Simulation summary

[PBE0-D3(BJ) on r2SCAN+rVV10 geometries] Si36N22C28H54 model of a-SiCN:H at 39 at% H, reaction Si-N + H2S → Si-SH + H-N of one molecule with one Si-N bond, cleavage of one typical 1.75 Å bond between the attacked Si (bonded to 1 N, 3 C) and N (bonded to 3 Si, at 119° and 143° to the cleaved bond) (remark: the glass is a bond-switching model): calculated zone-center band gap of the bare supercell before adding the molecule = 5.67 eV, calculated HOMO–LUMO gap of the reactant-complex cell at Γ = 5.67 eV, calculated HOMO–LUMO gap of the transition-state cell at Γ = 5.48 eV, calculated supercell band gap at Γ in the product state = 5.57 eV